DFT results

Task: estimate the r²SCAN result for tetragonal Au₃Cu (P4/mmm).
Answer: bulk modulus B_0 155 GPa

Task: estimate the r²SCAN result for tetragonal In₂Cu₂PtIrTi₂ (P4̄m2).
Answer: bulk modulus B_0 170 GPa

Q: What does r²SCAN give for PdPtCuSn (I-4m2)?
A: The bulk modulus B_0 is 177 GPa.

Task: estimate the r²SCAN result for cubic Ag₂ZrMg (Fm3̄m).
Answer: bulk modulus B_0 100 GPa